First-principles data

- Rh₃O₄ (Fd-3m, no. 227): revPBE magnetic moment 0.0 μ_B/atom
- Ta7Fe6 (R-3m), spins ferromagnetic: DFT-PBE magnetic moment 0.6 μ_B/atom
- Ti₃MnO₇ (P2₁/m, no. 11): DFT (r2SCAN) magnetic moment 0.0 μ_B/atom
- La2FeAlO6 (P4/mmm): PBE+U (remark: doubtful) magnetic moment 0.5 μ_B/atom
- FeAlBi₂O₆ (R3, no. 146), +3% uniaxial deformation along [0001]: PBE+U (remark: not the ground state) magnetic moment 0.5 μ_B/atom
- CuGe₂SnO₅ (P3m1, no. 156), biaxially strained by +1% in the (0001) plane: rev-vdW-DF2 magnetic moment 0.0 μ_B/atom
- PtNi2 (I4/mmm): LAK magnetic moment 0.6 μ_B/atom
- NiPt₂Rh (P3m1, no. 156): DFT-PBEsol magnetic moment 0.5 μ_B/atom
- CrTl₂LiF₆ (Fm-3m, no. 225): PBE+U magnetic moment 0.3 μ_B/atom
- ZrVCo₄Si₄ (C2/m, no. 12): DFT-PBE magnetic moment 0.1 μ_B/atom
- Sr2Ca2Mn2O7 (P21/c): DFT (r2SCAN) magnetic moment 0.6 μ_B/atom
- VReS₂Se₂ (P-6m2, no. 187): revPBE magnetic moment 0.1 μ_B/atom